{"formula": "In(CH₃)F₂···Ga(CH₃)₂F product complex formed by gas-phase ligand exchange between InF₃ and Ga(CH₃)₃", "case": "singlet spin state", "xc": "PBE0-D3(BJ)//ωB97X-D3(BJ)", "remark": "not checked against measurements", "ΔH_298 with respect to the isolated reactants [kJ/mol]": -271.9}
{"formula": "In-Ga-Zn oxide (amorphous, 1:4:1 metal atomic ratio)", "case": "O atom (neighbours Ga at 1.83 Å (which has 4 O), Ga at 1.96 Å (4 O), Zn at 1.98 Å (4 O); 2.56 Å from the defect) at an O vacancy holding one H (charge +1; as H on metal; the missing O was bonded to 2 Ga and 1 Zn; nearest metals Zn at 1.6 Å, Ga at 1.7 Å, Ga at 3.1 Å, Ga at 3.1 Å and Ga at 3.3 Å)", "xc": "r2SCAN ΔSCF", "remark": "not checked against measurements; a learned potential made the glass; without the cell's charged background, about 0.2 eV higher per unit of positive charge", "O 1s BE shift vs. mean O BE of the defect-free film [eV]": -0.44}
{"formula": "anatase TiO₂ co-doped with 1 La and 1 P on Ti sites per 16 formula units", "case": "stress-free P1 structure, lowest-energy arrangement identified", "xc": "DD-PBE0 on r2SCAN+rVV10 geometries", "remark": "not checked against measurements", "calculated bandgap energy [eV]": 3.58}
{"formula": "intermediate of the gas-phase ligand exchange CoCp2 + Al(CH3)3 → Co(CH3)Cp + Al(CH3)2Cp", "case": "doublet, with both the old and the new bonds", "xc": "r2SCAN-D4//ωB97X-D3(BJ)", "remark": "not checked against measurements", "ΔH_298 with respect to the isolated reactants [kJ/mol]": 13.5}
{"formula": "cubic vanadium carbide (VC)", "sg": "Fm3̄m", "case": "(1 1 0) facet, relaxed 1×1 slab, V–C-terminated on both sides, thickness 16.1 Å, interlayer spacing 1.47 Å at the cleavage plane", "xc": "r²SCAN", "remark": "r2SCAN probably overstates the clean faces' magnetism; the slab has begun to turn into another phase", "electron work function [eV]": 4.36, "experiment": "VC (Fm-3m): work function 3.85 eV (298 K)"}
{"formula": "Ta2AlC", "sg": "P63/mmc", "case": "Fe on Ta's site", "xc": "r²SCAN", "Fe Bader charge [e]": 0.49, "μ(Fe) [Bohr magnetons]": 2.87, "defect relaxation volume [Å^3]": -3.2, "minimum Fe-C distance [Å]": 2.13}
{"formula": "amorphous Ga-Zn-O with Ga:Zn = 1:2", "case": "O atom (bonded to 3 Zn; 2.89 Å from the defect) at interstitial H (charge -1; as H on metal; nearest metals Zn at 1.6 Å, Zn at 1.7 Å, Zn at 2.9 Å, Zn at 3.1 Å and Ga at 3.2 Å)", "xc": "r²SCAN", "remark": "not checked against measurements; a learned potential made the glass; usually not the lowest form at this charge; without the cell's charged background, about 0.2 eV higher per unit of positive charge; with the core hole its sign may differ", "initial-state O 1s core-level binding energy shift relative to the O average in the defect-free film [eV]": -0.81, "initial-state O 1s core-level binding energy shift relative to the same atom in the defect-free structure [eV]": -0.22}
{"formula": "a single Pd adatom at a close-packed step of Al(100)", "xc": "transition-state theory on PBEsol with r2SCAN+rVV10's prefactor", "remark": "the same calculation in r2SCAN+rVV10 missed its lab check on barriers; the prefactor is assumed, and may be tenfold off", "single-path rate of adatom descent at the step via atomic exchange at 25 °C [s⁻¹]": 1.1e+07, "single-path rate of adatom descent at the step via atomic exchange at 100 °C [s⁻¹]": 1.4e+08, "single-path rate of adatom descent at the step via atomic exchange at 250 °C [s⁻¹]": 2.5e+09, "single-path rate of adatom descent at the step via atomic exchange at 400 °C [s⁻¹]": 1.2e+10}